DFT results

With GGA-PBE, we obtain for a two-dimensional crystal of Bi2 Sb4 Se8 Te1 a conduction band minimum below the vacuum level of 4.95 eV.
With r²SCAN, we obtain for the (0001) surface of C1 O2 [P3<sub>1</sub>21] (film thickness 6.1 Å) a conduction band minimum below the vacuum level of 3.95 eV.
Calculations on the (11-20) surface of As2 Ga2 In1 Sb1 [P3m1] (film thickness 4.2 Å) with GGA-PBEsol yield a conduction band minimum below the vacuum level of 3.75 eV.
With r²SCAN, we obtain for the (11-20) surface of Ba1 Mg2 P2 [P-3m1] (film thickness 13.2 Å) a conduction band minimum below the vacuum level of 2.47 eV.